Simulation summary

Crystal, Symmetry, System, Method, Atomic volume [A^3/atom]
ordered In0.8Al0.2Sb, Imm2, at 2 GPa, PBEsol, 32.2
PdKCsF6, F-43m, -, LDA, 16.3